Simulation summary

When NO on Mo(111) is calculated with optB88-vdW//rev-vdW-DF2 (remark: the same calculation in rev-vdW-DF2 missed its lab check), the adsorbate binding energy (negative = attractive) is -3.48 eV and the formation energy referenced to gas-phase NH₃, H₂O and H₂ is 0.62 eV.
We ran r2SCAN-D4//ωB97X-D3(BJ) on the gas-phase ion-pair formation e⁻ + MoO2Cl2(SMe2) → MoO2Cl2⁻ + Me2S⁺ + e⁻ (remark: not checked against measurements) and found that its 0 K thermochemical threshold energy is 6.56 eV.
We ran PBEsol ΔSCF on r2SCAN+rVV10 geometries on a surface Ru atom (bonded to 6 Al and 4 Ru, and to O and Mo of the adsorbate; 0.1 Å below the adsorbate-free surface's top heavy atom) beside reacted MoO2Cl2 (split into Cl2MoO (on Al and Ru) and O (on Al and Ru)) on clean RuAl(110) (surface coverage 1.00 nm⁻²) (remark: its lab check passed, but had no case like this; its calibration, in a metal, may not carry over; other products may be lower) and found that its Fermi-referenced Ru 3d5/2 XPS binding energy calibrated to a single measured peak is 279.47 eV.
When one He atom in vitreous Si₃N₄ (guest in the most stable position of one cell, its centre 2.7 Å from the nearest atom of the empty glass, nearest guest–host pair He–N at 2.72 Å) is calculated with PBE0-D3(BJ) on r2SCAN+rVV10 geometries (remark: not checked against measurements; a learned potential made the glass), the solution energy E_sol (gas-phase reference, negative = bound) is 0.07 eV.
When non-plasma ALD of iridium on (211)-oriented iridium with H₂ dosed after each (MeCp)Ir(CHD) pulse (doses: 10 Pa for 2 s then 100 Pa for 10 s, with 5 s purges, chd: 1,3-cyclohexadiene) is calculated with a mean-field microkinetic model on r2SCAN+rVV10//rev-vdW-DF2 (worse than guessing on published processes) (remark: this model missed its lab check; every site acts as a step edge in the model; the precursor already loosens a ligand as it lands; the model has no sink for the precursor's carbon, so any that stays limits growth; self-limited growth, with solid C favoured; growth that counts as self-limited may still rise with the dose), the net Ir growth per cycle at 300 °C is 2.0 atoms/nm².
We ran r2SCAN+rVV10 on magnesium- and titanium-codoped wurtzite AlN, with 8.33% and 8.33% of cation sites occupied, respectively ((0001) film, -2% biaxial strain, one Al₄₀Mg₄Ti₄N₄₈ SQS) and found that its crystal density is 3.394 g/cc, its effective frequency of polar phonons polarised perpendicular to c is 678 cm⁻¹ and its effective IR-active phonon frequency for E ∥ c is 600 cm⁻¹.
We ran detailed balance with unit sticking on rev-vdW-DF2 on SiClF₃ on Si-terminated MnP-type RhSi(011), axes b < a < c (remark: this method missed its lab check on binding energies) and found that its base-10 logarithm of the desorption rate constant in s⁻¹ at 200 °C is 13.0, its base-10 logarithm of the desorption rate constant in s⁻¹ at 300 °C is 13.3 and its base-10 logarithm of the desorption rate constant in s⁻¹ at 400 °C is 13.6.
When gaseous Ga(allyl)Me2 is calculated with PBE0-D3(BJ), the electric dipole moment is 0.63 D, the energy of the highest-lying occupied molecular orbital is -6.39 eV, the computed ΔE_HOMO-LUMO is 5.79 eV, the E_ZPVE is 370.2 kJ/mol, the absolute entropy at 298 K (standard state) is 420 J/(mol K) and the wavenumber of the strongest IR-active mode in the harmonic approximation is 775 cm⁻¹.
We ran DD-PBE0 on HSE06 geometries on the complex formed by a substitutional Ga impurity and a Fe interstitial in diamond cubic silicon (charge 0, spin 3/2, about C3v symmetry, nucleus: Ga with 4 Si at 2.33 to 2.44 Å and 1 Fe at 2.49 Å, part of the defect, 2.49 Å from the atom with the most spin) and found that its Voronoi atomic spin population ρ is 0.046 electrons.
We ran ωB97M-V//ωB97X-D3(BJ) on the gas-phase ligand exchange Pt(MeCp)(CH3)3 + AlH(CH3)2 → PtH(MeCp)(CH3)2 + Al(CH3)3 (remark: not checked against measurements) and found that its H(TS) − ΣH(isolated starting reactants) at 298 K for step 2 of 2 on the singlet path is 10.3 kJ/mol.
When monoclinic (P21/c) Hf0.5Zr0.5O2 with Gd on 6.25% of the cation sites and compensating vacancies on 1.56% of the O sites (clamped to the polar phase's (001) plane at 0% biaxial strain, in its own lowest orientation, one quasi-random Hf15Zr15Gd2O63 cell) is calculated with PBEsol (remark: not checked against measurements), the short lattice constant of the pseudocubic cell is 5.053 Å, the intermediate axis length of the pseudocubic unit cell is 5.259 Å and the longest edge of the pseudocubic cell is 5.307 Å.
When Hf(NEtMe)4 adsorbed on bare monoclinic ZrO2(-111) (associative (non-dissociative) adsorption at 0.75 nm⁻²) is calculated with r2SCAN+rVV10, the min. d(C–Zr), adsorbate C to surface Zr is 2.91 Å, the min. d(N–Zr), adsorbate N to surface Zr is 2.32 Å, the min. d(Hf–O), adsorbate Hf to surface O is 2.15 Å, the min. d(H–Zr), adsorbate H to surface Zr is 2.28 Å, the largest change in hafnium-nitrogen bond length on adsorption is 0.260 Å and the largest change in carbon-nitrogen bond length on adsorption is 0.026 Å.
We ran r²SCAN on an In atom (neighbours O at 2.06, 2.15, 2.17, 2.19 and 2.29 Å; nearest metal Zn at 3.02 Å; 5.62 Å from the defect) at an O vacancy (charge +1; the missing O was bonded to 1 In and 3 Zn; nearest metals Zn at 1.7 Å, Zn at 2.3 Å, Zn at 2.4 Å, In at 2.6 Å and Zn at 3.3 Å) in non-crystalline In-Zn oxide of metal composition In:Zn = 1:5 (remark: a learned potential made the glass; this form is never the stable one in HSE06) and found that its s-orbital spin population in the atom's PAW sphere is 0.003 electrons, its p-electron spin moment of the atom within its PAW sphere is 0.002 electrons and its d-orbital spin population in the atom's PAW sphere is 0.000 electrons.
When the gas-phase dissociation Ti(NH2)(NMe2)⁺ → Ti(NMe2) + NH2⁺ is calculated with ωB97M-V//ωB97X-D3(BJ) (remark: not checked against measurements; a ground state's spin is unsure), the E_diss at 0 K is 9.17 eV.
We ran HSE06 on H_S defect in a free-standing 1T-HfS₂ monolayer and found that its stable defect charge q (EF = midgap) is 1 e, its upper limit of the stable charge-state range is 1 e and its lowest stable charge state is 0.00 e.
When the reaction O-H* + AlEt3 → O-AlEt2* + C2H6 (first ligand exchange) on hydroxylated α-Al₂O₃(0001) surface (15.3 bridging OH nm⁻²) (1.37 nm² surface cell) is calculated with transition-state theory on r2SCAN+rVV10 (remark: this method missed its lab check on barriers; a higher saddle may lie on the way), the log10 of the rate coefficient in s⁻¹ for crossing the barrier out of the adsorbed state at 100 °C is 5.0, the log10 of the rate coefficient in s⁻¹ for crossing the barrier out of the adsorbed state at 200 °C is 6.6, the log10 of the rate coefficient in s⁻¹ for crossing the barrier out of the adsorbed state at 300 °C is 7.7 and the log10 of the rate coefficient in s⁻¹ for crossing the barrier out of the adsorbed state at 400 °C is 8.4.
When the gas-phase reaction Ag(iPrCp) → Ag + iPrCp is calculated with a collision-limit estimate on ωB97M(2)//PBE0-D3(BJ) (remark: not checked against measurements), the upper limit of log10 k∞ (k∞ in s⁻¹) at 200 °C is 0.8, the upper limit of log10 k∞ (k∞ in s⁻¹) at 300 °C is 3.6 and the upper limit of log10 k∞ (k∞ in s⁻¹) at 400 °C is 5.5.
When a surface Ga atom (bonded to 4 O, and to N of the adsorbate; 0.7 Å below the adsorbate-free surface's top heavy atom) beside intact adsorbed HfCp(NMe2)3 on amorphous InGaZnO4 with 6.9 OH per nm² (coverage 0.86 per nm²) is calculated with r2SCAN ΔSCF on r2SCAN+rVV10 geometries (remark: its lab check passed, but had no case like this; one small patch, and a learned potential made the glass; the surface is metastable, as it has a lower form; its calibration, in a metal, may not carry over), the Ga 2p3/2 core ionization energy (relative to the vacuum level of the surface with no adsorbate, calibrated using one experimental peak) is 1121.77 eV.
We ran r2SCAN+rVV10 on the reaction SiH2I2 → SiH2I* + I* at a full inhibitor layer of (dimethylamino)trimethylsilane (bound by SiMe3(NMe2) → SiC5H14N* + ½ H2; 2.0 per nm²) on bare W(110) (1.48 nm² cell) (remark: not checked against measurements; other bonds change too; the inhibitors move aside, over an unknown barrier) and found that its reaction energy from the separated reactants to the adsorbed products is -4.00 eV.
When the gas-phase electron-impact dissociative ionization e + Ru(OH)₂ → Ru(OH)⁺ + OH + 2e is calculated with ωB97M-V//ωB97X-D3(BJ) (remark: not checked against measurements), the 0 K thermochemical threshold energy is 11.56 eV.
When gaseous AuBr2⁺ (singlet, rearranged, cation of: gold dibromide) is calculated with ωB97M-V//ωB97X-D3(BJ) (remark: a ground state's spin is unsure; the ion may have a lower form), the singlet–triplet electronic energy gap (ET − ES) is 0.29 eV.
We ran r2SCAN with spin–orbit coupling on LuNiGa in No. 62 (r²SCAN meta-GGA geometry, axes labelled c, a, b from longest to shortest) and found that its ballistic-limit conductance per cross-sectional area, current crossing the (001) plane is 0.356 ×10¹⁵ S/m², its ballistic-limit conductance per cross-sectional area, current crossing the (100) plane is 0.508 ×10¹⁵ S/m², its ballistic-limit conductance per cross-sectional area, current crossing the (010) plane is 0.585 ×10¹⁵ S/m², its ballistic-limit conductance per cross-sectional area, current crossing the (110) plane is 0.587 ×10¹⁵ S/m², its ballistic-limit conductance per cross-sectional area, current crossing the (101) plane is 0.471 ×10¹⁵ S/m² and its ballistic-limit conductance per cross-sectional area, current crossing the (011) plane is 0.540 ×10¹⁵ S/m².
When the reaction O-H* + Mo(C6H6)2 → O-Mo(C6H6)(C6H6·H)* on non-crystalline SiO₂ with 4.1 surface OH groups per square nanometer (1.45 nm² supercell) is calculated with optB88-vdW//r2SCAN+rVV10 (remark: r2SCAN+rVV10 missed its lab check on barriers; a lower path may exist; one patch of a glass that a learned potential made; the slab has a lower form), the activation barrier from the adsorbed state is 0.79 eV.
We ran RPBE on a normal In-O bond near the interface of amorphous Al₂O₃ on bixbyite In₂O₃(001) (0.6 Å into the bixbyite In2O3 from interface 2, total charge 0, reaction: In-O + H2 → In-H + H-O) (remark: one path at one site in one model; the end is hardly a minimum; not checked against measurements) and found that its activation energy for the reverse reaction, Ea,r is 0.00 eV and its energy difference between final and initial states, E_f − Ei is 1.42 eV.
When Mn5/Ru(0001) (most stable cluster geometry obtained, surface reaction not included) is calculated with r2SCAN+rVV10 (remark: this method missed its lab check; the program warned about an electronic state), the Eb/n relative to isolated adatoms (positive = attractive) is 0.10 eV, the single-atom removal energy, referenced to an isolated adatom on the surface is 0.24 eV, the per-atom atomisation energy of the adsorbed cluster into gas-phase atoms, leaving the clean slab is 3.74 eV and the energy cost of dividing into two surface-bound clusters with 3 and 2 atoms is 0.28 eV.
We ran harmonic transition-state theory on optB88-vdW//rev-vdW-DF2 on the reaction Cu(acac)2* → Cu(acac)* + acac* on Al-terminated θ-CuAl2(001) precovered with 1.6 CH3CH(CH2)CH3 per nm² (1.83 nm² cell, acac: acetylacetonate) (remark: the same calculation in rev-vdW-DF2 missed its lab check on clean surfaces' barriers; a bond is so stretched that an adsorbate may be little more than its pieces; the layer rearranges into a lower form than its reference; a pose with a barely broken bond is lower; an adsorbed state may be short-lived; it may split as it lands; the surface itself rearranges; counts from the reactant's rearranged layer; no saddle, as the path falls straight to the products; may be too fast, as any rise to the separated fragments isn't counted) and found that its log₁₀ of the forward rate constant kf (s⁻¹) at 200 °C is 13.0, its log₁₀ of the forward rate constant kf (s⁻¹) at 300 °C is 13.1 and its log₁₀ of the forward rate constant kf (s⁻¹) at 400 °C is 13.1.
We ran transition-state theory on r2SCAN+rVV10 on one Ar atom in amorphous sp²-bonded BN (at one cell's bottleneck, in a ring of 8 B and 8 N atoms, centred 2.03 Å from the nearest atom of the undisturbed glass, closest contact Ar to B 2.45 Å) (remark: not checked against measurements; the glass is a bond-switching model; uncertain by an order of magnitude or more; a real film may be far more permeable) and found that its base-10 logarithm of the gas permeability of that cell in mol/(m·s·Pa) at 25 °C in the dilute limit is -48.3, its base-10 logarithm of the gas permeability of that cell in mol/(m·s·Pa) at 200 °C in the dilute limit is -35.7 and its base-10 logarithm of the gas permeability of that cell in mol/(m·s·Pa) at 400 °C in the dilute limit is -29.3.
We ran HSE06 on r2SCAN geometries on a Ga atom (bonded to 4 O; 3.08 Å from the defect) at interstitial H (charge +1; as a hydroxyl; nearest metals In at 2.6 Å, In at 2.7 Å, Ga at 2.9 Å, In at 3.0 Å and Ga at 3.1 Å) in a-In–Ga–Zn–O with cation ratio In:Ga:Zn = 3:1:2 (remark: such values missed their lab check; a learned potential made the glass) and found that its ⁷¹Ga QCC (C_Q) is -20.6 MHz.
When Sb substituting for Cu at the Σ5 (310)[001] symmetric tilt grain boundary in fcc Cu (one Sb atom per 0.20 nm² of boundary, pulled along its normal at 0 K with the lateral lattice held, 40-site bicrystal 3.6 Å across at its narrowest with boundaries 12 Å apart) is calculated with r²SCAN (remark: not checked against measurements), the gain in theoretical tensile strength over the clean boundary (negative if weakened) is -26.2 %.
We ran a collision-limit estimate on r2SCAN-D4//PBE0-D3(BJ) on the gas-phase reaction CoCl2(tmeda) → CoCl(tmeda) + Cl (tmeda: tetramethylethylenediamine) (remark: not checked against measurements) and found that its upper limit of log10 k∞ (k∞ in s⁻¹) at 200 °C is -28.1, its upper limit of log10 k∞ (k∞ in s⁻¹) at 300 °C is -20.2 and its upper limit of log10 k∞ (k∞ in s⁻¹) at 400 °C is -14.7.
We ran RPBE on rescaled rev-vdW-DF2 geometries on subsurface interstitial F under the Al/Ir-terminated IrAl(110) surface (2.0 F atoms/nm², most stable site up to 2.15 Å deep) (remark: the same calculation in rev-vdW-DF2 missed its lab check on pure metals; a whole plane shifted sideways, so it may depend on the slab's size) and found that its reaction energy for HF(g) → F(absorbed) + ½ H₂(g) (negative if exothermic) is 4.30 eV.
We ran r2SCAN+rVV10 on Pca2₁ Hf₀.₅Zr₀.₅O₂ with an uncompensated oxygen-vacancy concentration of 1.56% of the O sublattice ((111) layer strained biaxially by 0%, random alloy modelled by a single Hf₁₆Zr₁₆O₆₃ SQS, no domain walls, long axis as 1 and polarization direction as 3, fluorite taken as the nonpolar reference) (remark: not checked against measurements) and found that its C44 is 92 GPa, its C55 is 94 GPa and its C66 is 134 GPa.